First-principles data

Calculations on sinoite (disilicon dinitride oxide) with DD-RSH-CAM yield a computed largest Eg near the Fermi energy of 8.427 eV and a computed HOMO-LUMO gap of 8.427 eV.
With r2SCAN, we obtain for Rb4GeO4 (P-1) a ΔEf of -1.8 eV per atom.
Calculations on a neutral Pt-on-Ir antisite (PtIr) in Mg₃Ir₂PtIn₃ (P6̄2m, #189) (27 atoms/cell) with HISS yield an average DOS within approximately ±0.4 eV of the Fermi level of 0.316 states/eV per atom.
Calculations on N substituting for C in HfZrCS (P-6m2) (1 in 8) with r2SCAN yield a cell length a of 3.399 Å, a unit-cell parameter c of 12.09 Å, a mean distance between the dopant and its 6 nearest neighbours of 2.305 Å and an atomic volume change ΔΩ/Ω0 of -0.484 %.
With r2SCAN, we obtain for the (100) La₆ZnIn surface (I4/mmm, #139) (t_film = 5.3 Å) a nearest-neighbor distance averaged over all atoms of 3.256 Å, a slab thickness d between the centres of the outermost atoms of 3.071 Å and a separation of the closest pair of atoms of 3.219 Å.
With r2SCAN, we obtain for a substitutional Ag impurity at the Pd site (AgPd) in Co₅Pd (P3̄m1, #164) (25% Ag doping) an average DOS within approximately ±0.4 eV of the Fermi level of 0.759 states/eV per atom, a degree of spin polarisation around EF of -63.60 %, a total spin moment ms of the cell of 37.1 Bohr magnetons and a highest spin magnetic moment among all atomic sites of 2.012 Bohr magnetons.
Calculations on a neutral O vacancy (VO) (next to 2 Ge and 1 Sn) in SnGe₂SiO₈ (Cmmm, #65) (24-atom supercell, referenced to the pure elements) with PBEsol yield an E_f of 4.0 eV.
Calculations on distrontium cuprate (Immm, #71) with r2SCAN+SOC yield an average DOS within approximately ±0.4 eV of the Fermi level of 0.126 states/eV per atom.
With HSE06, we obtain for Sn substituting for C in Ge6Si3C (I-4m2) (1 in 5) an average DOS within approximately ±0.4 eV of the Fermi level of 0.013 states/eV per atom.
Calculations on a substitutional Al impurity at the Sn site (AlSn) in Pd₂AuSnSb (P3m1, #156) (site fraction 1/6) with r2SCAN+rVV10+SOC (remark: doubtful: it includes the strain energy of another functional's geometry) yield a substitution energy of -0.8 eV.
Calculations on the (111) surface of MnSb2 (Pa-3) (7.5 Å film) with PBEsol yield an average DOS within approximately ±0.4 eV of the Fermi level of 0.646 states/eV per atom, a degree of spin polarisation around EF of -8.76 % and a highest spin magnetic moment among all atomic sites of 3.402 Bohr magnetons.
Calculations on the (001) ZrMoSi surface (Pnma, #62) (t_film = 12.3 Å) with HSE06 yield a work function φ of 4.1 eV.
With MACE-MPA-0 (machine-learned potential), we obtain for BaInAgSSe₂ (Cmcm, #63) a Voigt–Reuss–Hill shear modulus of 15.47 GPa, a modulus of elasticity (Hill average) of 40.69 GPa, a maximum zone-centre vibrational frequency of the computational cell of 232.3 cm⁻¹, a ν (Hill average) of 0.316, a longitudinal wave speed cL in a polycrystal of 3.132 km/s and a polycrystalline transverse sound velocity of 1.626 km/s.
With r2SCAN+D3(BJ)-ATM, we obtain for Te substituting for Al in chalcopyrite CuAlSe2 (I-42d) (1 in 8) (remark: doubtful) a total spin moment ms of the cell of 0.333 Bohr magnetons and a highest spin magnetic moment among all atomic sites of 0.077 Bohr magnetons.
With PET-MAD-S 1.6 (machine-learned potential), we obtain for LaYAl₂ (P4/mmm, #123) a ΔEf of -0.4 eV per atom.
Calculations on a neutral Se vacancy in a sheet of SiSbSe3 (30-atom cell) with PBEsol yield an ionization potential of 5.2 eV.